r²SCAN+U run on SrCuMgP2O8 in P-1, No. 2 finished: distance between the nearest phosphorus and oxygen atoms = 1.51 Å, distance between the nearest copper and oxygen atoms = 1.91 Å, distance between the nearest magnesium and oxygen atoms = 2.05 Å, distance between the nearest strontium and oxygen atoms = 2.51 Å